First-principles data

Task: estimate the DFT-r2SCAN result for RhCs4O4 (C2/m).
Answer: formation energy -1.31 eV/atom

Q: What does DFT-r2SCAN give for a neutral interstitial copper atom in HgCdSeTe (P3m1) (48-atom host supercell, chemical potentials taken from the elemental phases) (remark: doubtful)?
A: The formation energy is 1.04 eV.

Task: estimate the HISS result for SiSe2 (silicon diselenide) (P21/c).
Answer: computed widest gap near the Fermi level 3.657 eV and computed gap between filled and empty levels 3.657 eV
In the lab, SiSe2 (phase not stated) shows a band gap of 2.4 eV.

Q: What does DFT-HSE06 give for the Y6PSe3S2 (010) surface (C2/m) (11.8 Å thick layer)?
A: The density of states within about 0.2 eV of the Fermi level is 0.329 states/eV per atom.

Q: What does DFT-HSE06 give for a neutral missing zinc atom in Al4ZnAg3Ba2 (P-4m2) (periodic cell with 40 atoms)?
A: The density of states within about 0.4 eV of the Fermi level is 0.527 states/eV per atom.

Task: estimate the PET-OMat-S (machine-learned potential) result for a neutral missing actinium atom in Zn2AcPN4 (I-42m) (32-atom host supercell, chemical potentials taken from the elemental phases).
Answer: formation energy 7.00 eV

Q: What does DFT-HSE06 give for nitrogen-site oxygen (site 1 of 3) in TiMg2SiN4 (Pmn21) (1 out of 16)?
A: The computed widest gap near the Fermi level is 2.229 eV, the computed gap between filled and empty levels is 1.770 eV, the net spin moment of the cell is 1 μB and the largest spin moment on one atom is 0.699 μB.

Task: estimate the MACE-MPA-0 (machine-learned potential) result for NiBaGe (Cmce) (remark: without LO-TO splitting).
Answer: highest zone-center phonon 295 cm-1